First-principles data

* SiO2 on Si0.75Ge0.25(001) pseudomorphic to Si, Si dangling bond (backed by two Si and one Ge, a centre of the Pb family) near the interface, 0.9 Å into the Si0.75Ge0.25 from interface 1, total charge 0, reaction: Si• + H2 → Si-H + H: r2SCAN+rVV10 + transition-state theory with a kT/h prefactor (remark: one path at one site in one model; the released atom ends up bonded, not free; the same calculation in HSE06 missed its lab check) log10 of the zero-point-corrected forward rate per second (at 125 °C) 0.5, log10 of the zero-point-corrected forward rate per second (at 400 °C) 5.8
* SiO2 on a Si(001) substrate, Si dangling bond (backed by three Si, a model of the Pb1 centre) near the interface, 0.6 Å into the Si from interface 2, total charge 0, reaction: Si-H + H′2 → Si-H′ + HH′: r2SCAN + transition-state theory with a kT/h prefactor (remark: one path at one site in one model; the same calculation in HSE06 missed its lab check) log10 of the zero-point-corrected forward rate per second (at 125 °C) -18.5, log10 of the zero-point-corrected forward rate per second (at 400 °C) -5.4, log10 of the zero-point-corrected reverse rate per second (at 125 °C) -21.0, log10 of the zero-point-corrected reverse rate per second (at 400 °C) -6.9
* a Si dangling bond (backed by two C and one N) near the interface of nitrided SiO2 on 4H-SiC(11-20), 0.6 Å into the 4H-SiC from interface 1, total charge 0, reaction: Si-H + HCl → Si-Cl + H2: RPBE + transition-state theory with a kT/h prefactor (remark: one path at one site in one model; not checked against measurements) log10 of the zero-point-corrected forward rate per second (at 125 °C) 7.2, log10 of the zero-point-corrected forward rate per second (at 400 °C) 9.8, log10 of the zero-point-corrected reverse rate per second (at 125 °C) -6.6, log10 of the zero-point-corrected reverse rate per second (at 400 °C) 1.6
* threefold-coordinated Si atom with one dangling bond and three Si neighbours, near the interface between HfSiO4 and Si(001), 0.6 Å into the Si from interface 1, the upper (001) face of Si against HfSiO4, total charge 0, reaction: Si• + H2 → Si-H + H: RPBE + transition-state theory with a kT/h prefactor (remark: one path at one site in one model; the released atom ends up bonded, not free; the same calculation in HSE06 missed its lab check) log10 of the zero-point-corrected forward rate per second (at 125 °C) 0.6, log10 of the zero-point-corrected forward rate per second (at 400 °C) 5.8